DFT results

[r2SCAN+rVV10] Si(OEt)4 adsorbed on hydroxylated monoclinic HfO2(-111), with 2.3 terminal OH and 2.3 bridging OH per nm², coverage 0.76 per nm², intact: shortest bond from adsorbate O to surface Hf = 2.16 Å, shortest bond from adsorbate Si to surface O = 1.83 Å, O-H(surf)···O hydrogen bond length (shortest, H···O) = 1.49 Å, largest Si-O bond length change upon adsorption = 0.202 Å, largest C-O bond length change upon adsorption = -0.019 Å